{"compound": "YZn₃N₃", "space_group": "P6₃/m", "method": "HSE06", "E_form [eV/atom]": -0.5}
{"compound": "Lu₂OsCF₂", "space_group": "Immm", "method": "r2SCAN+rVV10", "E_form [eV/atom]": -2.2}
{"compound": "ZrCu₄Al₈", "space_group": "I4/mmm", "method": "PBE", "E_form [eV/atom]": -0.3}
{"compound": "ThTe", "space_group": "I4₁md", "method": "r2SCAN", "E_form [eV/atom]": -1.2}
{"compound": "LiY(CN2)2", "space_group": "Pbcn", "method": "r2SCAN+rVV10", "E_form [eV/atom]": -0.9}
{"compound": "YThH₄", "space_group": "P4/mmm", "method": "r2SCAN", "E_form [eV/atom]": -0.7}
{"compound": "Ca₄Ga₃Si₅", "space_group": "Fmm2", "method": "r2SCAN", "E_form [eV/atom]": -0.5}
{"compound": "Lu₂O₂Te", "space_group": "P-3m1", "method": "r2SCAN", "E_form [eV/atom]": -3.1}
{"compound": "HfBeC", "space_group": "P-6m2", "method": "r2SCAN", "E_form [eV/atom]": -0.6}
{"compound": "LiTaWO6", "space_group": "P42nm", "method": "r2SCAN", "E_form [eV/atom]": -2.6}
{"compound": "Pt₂Te₃", "space_group": "R-3m", "method": "rev-vdW-DF2", "E_form [eV/atom]": -0.4}
{"compound": "BaBi", "space_group": "P6₃/mmc", "method": "PBE", "E_form [eV/atom]": -0.9}
{"compound": "FeRuSi", "space_group": "P-3m1", "method": "PBE", "E_form [eV/atom]": -0.4}
{"compound": "VW₂B₄", "space_group": "Immm", "method": "r2SCAN", "E_form [eV/atom]": -0.5}
{"compound": "CsW₄S₈", "space_group": "P-6m2", "method": "r2SCAN+rVV10", "E_form [eV/atom]": -0.9}
{"compound": "LiTi2Rh4In", "space_group": "P4/mmm", "method": "r2SCAN", "E_form [eV/atom]": -0.7}
{"compound": "ThAsSe", "space_group": "P4/nmm", "method": "r2SCAN+rVV10", "E_form [eV/atom]": -1.7}
{"compound": "Lu₂Ni₂Pb", "space_group": "I4₁/amd", "method": "r2SCAN+rVV10", "E_form [eV/atom]": -0.5}
{"compound": "AgMgInI₆", "space_group": "R3", "method": "r2SCAN+rVV10", "E_form [eV/atom]": -0.7}
{"compound": "ScCrB4", "space_group": "Cmmm", "method": "PBE", "E_form [eV/atom]": -0.7}
{"compound": "LiTlBeCl₆", "space_group": "P1", "method": "r2SCAN+rVV10", "E_form [eV/atom]": -1.4}
{"compound": "WO3", "space_group": "P4/nmm", "method": "r2SCAN+D4", "E_form [eV/atom]": -2.3, "lab value": "WO3 (monoclinic, P21/c): formation enthalpy -2.184 eV/atom (298 K)"}
{"compound": "RbUCl6", "space_group": "R-3", "method": "r2SCAN+rVV10", "E_form [eV/atom]": -2.2}
{"compound": "ThIn", "space_group": "Pnma", "method": "r2SCAN", "E_form [eV/atom]": -0.4}
{"compound": "LiTeF₅", "space_group": "C2", "method": "r2SCAN", "E_form [eV/atom]": -2.5}
{"compound": "Ni₅SiB₂", "space_group": "I4/mcm", "method": "r2SCAN", "E_form [eV/atom]": -0.4}
{"compound": "MgPd2Al", "space_group": "Fm-3m", "method": "PBEsol", "E_form [eV/atom]": -0.8}
{"compound": "SrIrGe₃", "space_group": "I4mm", "method": "r2SCAN", "E_form [eV/atom]": -0.6}
{"compound": "Sr₄As₂O", "space_group": "I4/mmm", "method": "HSE06", "E_form [eV/atom]": -1.7}
{"compound": "SrIrSi₃", "space_group": "I4mm", "method": "r2SCAN", "E_form [eV/atom]": -0.6}
{"compound": "Mg₂PtIn₂", "space_group": "P4/mmm", "method": "r2SCAN", "E_form [eV/atom]": -0.4}
{"compound": "NaNbN₂", "space_group": "P2/c", "method": "r2SCAN", "E_form [eV/atom]": -1.0}